GGA-PBEsol predicts that trigonal Zn2STe in P3m1 (at 2 GPa) has a volumetric strain of -3.059 %.
GGA-PBEsol predicts that anti-CdCl2-type Cs2O (at 4.5 GPa) has a volumetric strain of -20.68 %.
GGA-PBEsol predicts that hexagonal Ti in P6/mmm (at 12 GPa) has a volumetric strain of -8.297 %.
GGA-PBEsol predicts that tetragonal PbTiO3 in P4mm (at 12 GPa) has a volumetric strain of -8.877 %.
GGA-PBEsol predicts that wurtzite ZnSe (at 1 GPa) has a volumetric strain of -1.449 %.
r²SCAN predicts that rhombohedral LaAlO3 in R-3c (at 6 GPa) has a volumetric strain of -2.760 %.
GGA-PBEsol predicts that wurtzite BeO (at 5 GPa) has a volumetric strain of -2.164 %.
GGA-PBEsol predicts that AlB2-type HfB2 in P6/mmm (at 10 GPa) has a volumetric strain of -3.517 %.
GGA-PBEsol predicts that rhombohedral NaHF2 in R-3m (at 6 GPa) has a volumetric strain of -13.03 %.
GGA-PBEsol gives AlB2-type VB2 (at 10 GPa) a volumetric strain of -3.120 %.
GGA-PBEsol predicts that α-LiAlO2 (at 1.5 GPa) has a volumetric strain of -1.025 %.
GGA-PBEsol gives wurtzite ZnO in P63mc (at 7.5 GPa) a volumetric strain of -4.526 %.